Computed values

rev-vdW-DF2 run on cyclo[CH(SiH3)CHCHCHCH] adsorbed on Si-terminated ZrSi2(021) (axes c < a < b) (remark: this method missed its lab check) finished: adsorption energy (negative if bound) = -1.35 eV, formation energy (against SiH4(g), CH4(g) and H2(g)) = 4.64 eV
vdW-DF2 run on TDMAZ/Pt(111) (clean surface), coverage 0.94 per nm², intact finished: shortest bond from adsorbate Zr to surface Pt = 2.93 Å
HSE06 hybrid DFT run on HfSiO4 (I41/amd, No. 141), Y-on-Hf substitution paired with a F-on-O substitution, charge +1, spin 1/2, about Cs symmetry, nucleus: Si with 4 O at 1.60 to 1.69 Å, 1.69 Å from the atom with the most spin (remark: the isotropic part lacks core polarization) finished: isotropic ²⁹Si hyperfine coupling a = 27.8 MHz, axial ²⁹Si hyperfine coupling b (A∥ = a + 2b) = 1.04 MHz
r2SCAN+rVV10 run on amorphous Al2O3 with a surface OH density of 7.2 nm⁻², C atom (bonded to 2 H, N and C; one of 4 alike) of intact adsorbed Zr(NEtMe)4, coverage 0.45 per nm² (remark: one small patch, and a learned potential made the glass; the surface is metastable, as it has a lower form; at best metastable, as a reacted form is lower; a bond of the surface opens) finished: bond length C-H = 1.10 Å, bond length C-N = 1.48 Å, bond length C-C = 1.51 Å, height above the adsorbate-free surface's top heavy atom = 0.8 Å
r2SCAN ΔSCF run on amorphous In-Ga-Zn oxide (In:Ga:Zn = 1:2:1), O atom (of a hydroxyl; neighbours In at 2.15 Å (which has 6 O), In at 2.36 Å (6 O), In at 2.47 Å (6 O); H at 0.972 Å; 0.97 Å from the defect) at interstitial H (charge -1; as a hydroxyl; nearest metals In at 2.7 Å, In at 2.9 Å, Ga at 3.1 Å, Ga at 3.2 Å and In at 3.2 Å) (remark: a learned potential made the glass; metals trap two of the electrons, and in HSE06 such forms are almost never as stable as charge +1; includes a lasting rearrangement of the glass; without the cell's charged background, about 0.2 eV higher per unit of positive charge) finished: core-level O 1s binding-energy shift (relative to its element's mean in the defect-free film) = 1.05 eV
r2SCAN+rVV10 run on pristine rutile SnO2(110) after substitution of 2 F for each of 1.6 O/nm², reaction O(surface) + 2 HF(g) → 2 F(surface) + H2O(g), 1.29 nm² cell (remark: not checked against measurements; sensitive to the slab's thickness) finished: mean reaction energy (from zero up to this coverage) = -2.24 eV, mean reaction energy (from 0.8 per nm² up to this coverage) = -2.30 eV
r2SCAN+rVV10 on rescaled r2SCAN geometries run on RhSi (Pnma, No. 62), interstitial He atom, most stable site, He next to 4 Si and 5 Rh, He taken from He gas (remark: not checked against measurements) finished: solution energy (without zero-point energy) = 3.78 eV, solution energy (with zero-point energy from r2SCAN) = 3.91 eV
r2SCAN on HSE06 geometries run on monoclinic ZrO2, F-on-O substitution paired with a C-on-O substitution, charge 0, spin 1/2, on the O site with 4 Zr at a mean 2.21 Å and the O site with 3 Zr at a mean 2.09 Å, about C1 symmetry, nucleus: Zr with 5 O at 2.03 to 2.30 Å, 1 C at 2.20 Å and 1 F at 2.35 Å, 2.2 Å from the atom with the most spin (remark: this charge is never the stable one; the isotropic part lacks core polarization; in a test radical the isotropic part was over 25% off the all-electron value) finished: axial ⁹¹Zr hyperfine coupling b (A∥ = a + 2b) = -6.22 MHz
transition-state theory with Eckart tunneling on ωB97M-V//ωB97X-D3(BJ) run on gas-phase reaction SiH3N(CH3)2 + PH3 → PH2SiH3 + HN(CH3)2 (remark: this method missed its lab check on rates) finished: log10 of the rate constant in cm³ molecule⁻¹ s⁻¹ (100 °C, high-pressure limit) = -32.7, log10 of the rate constant in cm³ molecule⁻¹ s⁻¹ (200 °C, high-pressure limit) = -28.7, log10 of the rate constant in cm³ molecule⁻¹ s⁻¹ (300 °C, high-pressure limit) = -26.0, log10 of the rate constant in cm³ molecule⁻¹ s⁻¹ (400 °C, high-pressure limit) = -24.1
r2SCAN + one-dimensional multiphonon theory with HSE06 coupling run on MgO, interstitial H atom, net spin 0 μB at charge +1 and 1 μB at charge 0 (remark: one charge is never the lowest (negative U); one vibration describes it poorly; from an extrapolated curve; other routes probably dominate; such values missed their lab check badly, and real capture can be far faster) finished: direct multiphonon capture cross-section at 300 K (electron capture at charge +1) = 3.3e-18 cm²
ωB97M-V/C-PCM//B3LYP-D4 run on aqueous cleavage of the Si-N bond of Si(OSi(OH)3)(OH)2-NHSiH3 (a cluster model of nitride with silica on it) by H2F3⁻, 3 further explicit waters, etchant at 1 mol/L, associative path (remark: this method missed its lab check; ωB97M-V's Si-N barriers are far below those from measured etch rates) finished: Gibbs energy barrier at 25 °C (largest rise from the reactants or any minimum reached first) = 40.6 kJ/mol, log10 of the Eyring rate per bond in s⁻¹ (25 °C, 1 mol/L of etchant) = 5.7
binary-encounter-Bethe (BEB) theory on G0W0 levels//ωB97X-D3(BJ) run on gaseous SnH(OMe)3, name: hydridotrimethoxotin (remark: not checked against measurements) finished: electron energy at the peak of the ionization cross section = 80 eV
HSE06 hybrid DFT run on 3C-SiC (F-43m, No. 216), Co-on-Si substitution, 3C polytype, charge 0, spin 1/2, about Cs symmetry, nucleus: Si with 4 C at 1.88 to 1.90 Å, 3.08 Å from the atom with the most spin, mean of 2 alike, the higher in isotropic coupling's size of 2 such (remark: the isotropic part lacks core polarization) finished: principal ²⁹Si hyperfine value (smallest in size) = -10.1 MHz, principal ²⁹Si hyperfine value (middle in size) = -11.1 MHz, principal ²⁹Si hyperfine value (largest in size) = -13.0 MHz
HSE06 on r2SCAN geometries run on P63mc GaN containing 2.7×10²¹ cm⁻³ of Hf_Ga substitutional defects (6.25% of Ga sites), periodic array of neutral dopants, at the undoped r2SCAN lattice, no spin-orbit coupling (remark: this method missed its lab check) finished: calculated change in the band gap on doping (between the host-like band edges) = -0.154 eV
LC-ωPBE-D3(BJ)/SMD//B3LYP-D4 with no outer waters run on aqueous conversion of [Ta(HPO4)(H2PO4)(OH)3]⁻ (distorted octahedral, singlet, ligand bound by 3 phosphoryl O, protonated at phosphoryl O ×3) to [Ta(H2PO4)2(OH)4]⁻ (octahedral, singlet, ligand bound by 2 phosphoryl O, protonated at phosphoryl O ×4), balanced by liquid water; ligand, in any protonation state: phosphate (remark: not checked against measurements) finished: standard Gibbs energy change at 25 °C = 18.1 kJ/mol
ωB97M-V/SMD//B3LYP-D4 run on aqueous cleavage of the Si-O bond of Si(OSi(OH)3)2F-OSi(OH)3 (a cluster model of SiO2) by water (helped by H3PO4), 3 further explicit waters, etchant at 1 mol/L, associative path (remark: this method missed its lab check) finished: electronic energy of the product complex relative to the separated reactants = -31.4 kJ/mol
HSE06 on r2SCAN geometries run on amorphous In-Ga oxide (In:Ga = 1:1), O atom (bonded to 3 Ga; 3.09 Å from the defect) at an O vacancy holding one H (charge +1; as H on metal; the missing O was bonded to 3 Ga; nearest metals Ga at 1.7 Å, Ga at 2.0 Å, Ga at 2.3 Å, Ga at 3.3 Å and In at 3.5 Å) (remark: such values missed their lab check; a learned potential made the glass) finished: quadrupole coupling C_Q of ¹⁷O = 5.23 MHz
HSE06 hybrid DFT run on α-quartz GeO2 (P3121), interstitial H next to interstitial H, charge +1, spin 1/2, about C1 symmetry, nucleus: O with 1 H at 0.98 Å and 2 Ge at 1.80 to 2.19 Å, 2.19 Å from the atom with the most spin (remark: this charge is never the stable one) finished: isotropic ¹⁷O hyperfine coupling a = -219 MHz, axial ¹⁷O hyperfine coupling b (A∥ = a + 2b) = -16.8 MHz, quadrupole coupling eQVzz/h of ¹⁷O = 7.32 MHz, field-gradient asymmetry η = 0.72, net spin on the atom (in its Voronoi cell) = 0.123 electrons, net s spin on the atom (in its PAW sphere) = 0.024 electrons
rev-vdW-DF2 run on Si2H6 adsorbed on Si-terminated Mo3Si(110) precovered with 8.9 Si per nm², 1.35 nm² cell finished: longest Si-H bond length within the adsorbate = 1.50 Å, Si-Si bond length within the adsorbate = 2.35 Å
PBEsol on r2SCAN geometries run on V2N (P-31m, No. 162), vacancy-mediated migration of Au, on V's site, paired with a vacancy of V, rich limits set by the pure elements or spontaneous vacancies, ignoring other compounds (remark: the same calculation in r2SCAN missed its lab check; diffusion in real samples may be far faster) finished: activation energy of diffusion with equilibrium vacancies (V-rich) = 5.24 eV, activation energy of diffusion with equilibrium vacancies (N-rich) = 3.55 eV
HSE06 on r2SCAN+rVV10 geometries run on monoclinic (P21/c) ZrO2 with Al on 6.25% of the cation sites and compensating vacancies on 1.56% of the O sites, with the dopants filling adjacent cation planes in turn, normal to the polar phase's c axis, stress-free, Zr30Al2O63 cell (remark: not checked against measurements) finished: highest filled level relative to the polar Pca21 phase's (aligned at the anions) = 0.04 eV, lowest empty level relative to the polar Pca21 phase's (aligned at the anions) = -0.18 eV
B3LYP-D4/C-PCM run on third intermediate in the aqueous cleavage of the Si-N bond of Si(NHSiH3)2(NH2)-NHSiH3 (a cluster model of silicon nitride) by F⁻ with NH4⁺, 3 further explicit waters, etchant at 1 mol/L, its parts already together, associative path; at this point: adduct finished: Si-N distance (bond to the leaving group) = 2.022 Å, Si-F distance (new bond) = 1.741 Å, angle between the new bond and the bond to the leaving group = 179 degrees
RPBE//r2SCAN+rVV10 run on (110) surface of silicon with one H atop every top-layer Si atom, etch step (*Si)(*SiH)Si(OH)2 + OH(g) → (*SiH)Si(OH)3 + *Si• (OH• breaking the Si-Si back bond; once the site has reacted with 1 H2O), 1.25 nm² cell (remark: not checked against measurements) finished: reaction energy (from the separated reactants to the product) = -3.45 eV
rev-vdW-DF2 run on CHOH adsorbed on Ru(10-15) precovered with 2.2 tmm per nm², 1.35 nm² cell, tmm: trimethylenemethane (remark: this method missed its lab check on clean surfaces; the layer rearranges into a lower form than its reference; the layer has a lower arrangement that the search missed; the search may have missed a lower arrangement of the layer) finished: formation energy (against CH4(g), H2O(g) and H2(g)) = 0.88 eV, change in adsorption energy from the clean surface (positive if weaker) = 0.03 eV
DD-r2SCAN run on InGaZnO4 (P2/m), Sn on Ga's site next to a vacancy of Ga, with its cations ordered, net spin 2 μB at charge 0 and 1 μB at charge -1 (remark: one charge is never the lowest (negative U); the spin is unsure) finished: transition level above valence band (0/-1) = 1.74 eV, transition level below conduction band (0/-1) = 2.34 eV
PBE0-D3(BJ)//ωB97X-D3(BJ) run on intermediate (IM) formed from WF6 and GeH2 en route to the insertion product W(GeH2F)F5 in the gas phase, singlet, with both the old and the new bonds (remark: not checked against measurements) finished: enthalpy at 298 K relative to the separated reactants = -63.0 kJ/mol
HSE06 hybrid DFT run on monoclinic HfO2 (P21/c), Ca on Hf's site next to Ta on Hf's site, charge 0, spin 1/2, about C1 symmetry, nucleus: Hf with 7 O at 2.03 to 2.23 Å, 3.2 Å from the atom with the most spin (remark: this charge is never the stable one; the isotropic part lacks core polarization) finished: isotropic ¹⁷⁷Hf hyperfine coupling a = -6.07 MHz, axial ¹⁷⁷Hf hyperfine coupling b (A∥ = a + 2b) = -0.25 MHz
HSE06 on r2SCAN+rVV10 geometries run on polar orthorhombic (Pca21) Hf0.25Zr0.75O2 with Ga on 12.5% of the cation sites and compensating vacancies on 3.12% of the O sites, stress-free, one quasi-random Zr21Hf7Ga4O62 cell, uniform polarization reversal through the tetragonal structure (remark: not checked against measurements; the polar phase is strongly distorted; the reversed state isn't stable) finished: barrier to reach the tetragonal phase = 8.0 meV per formula unit
DFT (PBEsol) run on C diffusion along the Σ5 (210)[001] symmetric tilt grain boundary in bcc Mo (remark: the same calculation in r2SCAN missed its lab check) finished: migration barrier of the interstitial C (along [001]) = 1.61 eV, migration barrier of the interstitial C (along [1-20]) = 1.99 eV
rev-vdW-DF2//r2SCAN+rVV10 run on bulk solid phase of NiF2 (P42/mnm), etch reaction NiF2(s) + HI(g) → NiFI(g) + HF(g) (remark: only r2SCAN+rVV10 has a lab check's verdict) finished: overall reaction energy per atom removed = 1.65 eV
r2SCAN meta-GGA run on Zn at the coincidence interface of Mo(110) with bcc Ta(110), substituting on the most open Mo site, one solute atom per 0.63 nm², matched at 9:8 surface cells, rotated by 19.5°, Ta strained by 1.1% and 1.1% (remark: not checked against measurements; an idealized interface, with no sites tried inside the Ta; an atom of the conductor has entered the other material) finished: segregation energy from a substitutional site in bulk Mo (negative if bound) = -0.38 eV
r2SCAN+rVV10//rev-vdW-DF2 run on reaction TiCpCl3* → TiCl3* + (Cp)* on Al-terminated γ-TiAl(110) precovered with 3.7 CH3CH(CH2)CH3 per nm², 1.37 nm² cell (remark: the same calculation in rev-vdW-DF2 missed its lab check on clean surfaces' barriers; the surface itself rearranges; the layer rearranges into a higher form than its reference, and a lower one may exist; may include a further rebuilding of the surface; no saddle, and the path may rise further; the slab's lower magnetic state isn't used) finished: energy of the proposed path's top above the adsorbed reactant = 1.68 eV, energy of the proposed path's top relative to the gas-phase reactant = 1.13 eV